BiSbS3, sheet by PBE+D3(BJ) -> ionization energy 5.9 eV
Zn$_{2}$PCl (space group No. 156) by PET-OMat-S+D3(BJ) (machine-learned potential) -> volume 22 Å³ per atom